Calculated properties

When the (11-20) face of HfNbC₂ [P-6m2] (8.0 Å thick film) is calculated with PBE, the work function Φ is 3.77 eV.
We ran PBE on Cu₂InGaO₄ [Pnnm] and found that its lattice constant a is 5.548 Å, its length of lattice vector b is 11.60 Å and its unit-cell parameter c is 3.186 Å.